Pb2CdSn2Te5 [P4mm]; r2SCAN; lattice constant a 4.451 Å; lattice constant c 16.02 Å; density 7.335 g/cm³; mean distance to the nearest neighbour 3.111 Å
cerium aluminum germanide (CeAlGe) [I41md, no. 109], ε_[100] = -3%, uniaxial; SevenNet-l3i5 (machine-learned potential); energy relative to the unstrained cell 4.566 meV/atom; uniaxial stress, positive in tension -2.160 GPa